Calculated properties

formula, space group, system, functional, remark, result, experiment
monoclinic wolframite-type CuWO4, -, -, DFT-HSE06, not the ground state, ΔH_f -1.6 eV per atom, CuWO4 (P-1): formation enthalpy -1105 kJ/mol (298 K)
2H-CuAlO2, P63/mmc, "Fe substituting for Cu (Fe_{Cu}), substitution level 1/8", BLYP+U, -, theoretical energy separation between the highest filled and lowest empty states 0.000 eV, -
RbCdInI5Br, P1, -, DFT-r2SCAN, doubtful, reciprocal of the direction-averaged inverse hole effective mass 1.337 m_e, -
Hf3TaAl2C2, P3m1, "neutral interstitial C (C_{i}), 32-atom cell, chemical potentials of the pure elements", DFT-HSE06, doubtful: it includes the strain energy of another functional's geometry, E_form 1.4 eV, -
Ag8Al3, C2/m, -, MACE-MPA-0 (machine-learned potential), -, lowest optical-branch frequency at the BZ center (negative for an imaginary mode) 42.33 cm^-1, -
HfPtSi, P21/m, "(010) surface plane, slab thickness = 3.9 Å", DFT-HSE06, doubtful: it includes the strain energy of another functional's geometry, specific surface energy 2.3 J/m^2, -
MgScNi, -, "(001) film, about 8 Å thick (on the ordered crystal's own axes), with Cd for the outermost Mg", DFT-PBEsol, -, theoretical electronic band gap 0.0 eV, -
TaMn4Al3, P4/mmm, "(110) surface plane, slab thickness = 10.6 Å", DFT-PBEsol, -, work function Φ 4.7 eV, -
Ga2B3P5, Imm2, "S substituting for P (next to 1 B), 1 in 15", DFT-HSE06, -, theoretical largest energy gap near the Fermi level 0.443 eV; theoretical energy separation between the highest filled and lowest empty states 0.000 eV, -
Cu6SnO8, Fm-3m, "neutral Cu vacancy defect (Vac_{Cu}), 30-site supercell", DFT-PBEsol, -, density of states N(E) averaged over approximately E_F ± 0.4 eV 0.428 states/eV per atom, -
Ta3Nb4Fe, P4/mmm, "Mo substituting for Nb (Mo_{Nb}) (14-fold site), substitution level 1/16", DFT-r2SCAN, doubtful: it includes the strain energy of another functional's geometry, energy of substitution 0.2 eV, -
Ti4InN3, P63/mmc, "P substituting for N (P_{N}) (site 2 of 2), P doping level: 16.7%", DFT-HSE06, -, theoretical energy separation between the highest filled and lowest empty states 0.000 eV, -
HfZr2Cu, P4/mmm, "vanadium substituting for Hf, substitution level 1/8", rev-vdW-DF2, -, density of states N(E) averaged over approximately E_F ± 0.4 eV 0.941 states/eV per atom, -
Ti3Te, Pm-3m, "(111) surface plane, slab thickness = 7.1 Å", DFT-PBEsol, -, specific surface energy 1.4 J/m^2, -
Ag2V3S6Te, P-62m, "(10-10) surface plane, slab thickness = 14.1 Å", DFT-r2SCAN, -, mean nearest-neighbor separation 2.368 angstrom; slab thickness between the outermost nuclei 13.02 angstrom; shortest nearest-neighbor distance 2.171 angstrom, -
SrHf2N3, Immm, "neutral Sr vacancy defect (Vac_{Sr}), 30-atom cell, chemical potentials of the pure elements", DFT-r2SCAN, -, E_form 1.4 eV, -
ZnAlPS, R3m, "(11-20) surface plane, slab thickness = 9.6 Å", DFT-HSE06, -, theoretical electronic band gap 2.6 eV, -
Rh2Sn3, P63/mmc, -, PET-MAD-S 1.6 (machine-learned potential), -, lowest optical-branch frequency at the BZ center (negative for an imaginary mode) 57.20 cm^-1, -
LaRu2Ga3, P6/mmm, "neutral Ru vacancy, 36-atom cell, from the pure elements", PET-OMAD-S (machine-learned potential), -, E_form 0.2 eV, -
ScRhNi4, F-43m, "neutral Sc-on-Rh antisite (Sc_{Rh}), 24-site supercell", HISS, "doubtful: the cells may be in different spin or electronic states, so their differences needn't come from the stated change", density of states N(E) averaged over approximately E_F ± 0.4 eV 0.413 states/eV per atom; DOS spin polarization near E_F -46.44 %; net spin magnetisation per cell 9.07 μB; max. atomic spin moment m_s 0.911 μB, -
Ti2Pt3Se10, C2/m, "2D form, 2-layer", rVV10, -, valence band maximum below the vacuum level 5.2 eV, -
K5H4F, Immm, "(100) surface plane, slab thickness = 5.9 Å", DFT (LDA), -, electron affinity χ 1.2 eV, -
NdTe, -, "film, in (001) orientation,, thickness t ≈ 10 Å", PBEsol+U, "doubtful: the run may have ended in a false, metastable or unconverged electronic or spin state", density of states N(E) averaged over approximately E_F ± 0.2 eV 1.369 states/eV per atom; DOS spin polarization near E_F 90.88 %; max. atomic spin moment m_s 3.723 μB, -
Hf2Zr3S7Se3, -, "Sn substituting for Hf (Sn_{Hf}) (next to 2 S and 4 Se) in a sheet, substitution level 1/4", DFT-r2SCAN, -, electron affinity χ 5.5 eV, -
Zn2SiO4, I-42m, "(100) surface, 7.1 Å film", DFT-HSE06, -, theoretical electronic band gap 4.3 eV, "bulk Zn2SiO4 (willemite, R-3): band gap 5.4 eV"
BaSr3Cu2As2O2, Pm, -, MACE-MPA-0 (machine-learned potential), -, modulus of rigidity (Hill average) 30.61 GPa; E_VRH 77.11 GPa; highest zone-center phonon frequency of the computed cell 411.7 cm^-1; ΔH_mix relative to Ba2CuAsO (P21/m) and Sr2CuAsO (P21/m) 18.38 meV per atom; Poisson's ratio (Hill) 0.260; polycrystalline longitudinal sound velocity 4.234 km/s, -
RhCo3, P63/mmc, "(0001) surface plane, slab thickness = 4.1 Å", DFT-HSE06, -, theoretical electronic band gap 0.0 eV, -
Ga4BNP4, Cm, "neutral P-on-Ga antisite (P_{Ga}) (site 3 of 4), 30-site supercell", HISS, -, theoretical largest energy gap near the Fermi level 1.273 eV; theoretical energy separation between the highest filled and lowest empty states 1.273 eV, -
W4Se2STe5, Cm, -, r2SCAN+rVV10, -, effective mass of electrons 0.47 m_e, -
Sc3GaN4, C2/m, -, HSE12+SOC, -, "theoretical direct gap E_g,dir 2.737 eV", -
Cu2HgSiS4, Pmn21, "Mo substituting for Hg, 1 in 4", DFT (LDA), -, net spin magnetisation per cell 1.984 μB; max. atomic spin moment m_s 1.627 μB, -
HoIn3, Pm-3m, "(111) surface plane, slab thickness = 5.3 Å", BEEF-vdW, -, work function Φ 3.7 eV, -